Calculated properties

With optB88-vdW on rev-vdW-DF2 geometries, we obtain for an ordered monolayer of the thiol C2H6S (R-SH → RS* + ½ H2, R = ethyl) on bare (111)-oriented copper surface (packing density 3.64 molecules/nm², 1 per supercell) (remark: not checked against measurements; noisy by about 0.05 eV) a φ (uncoated substrate) of 5.08 eV.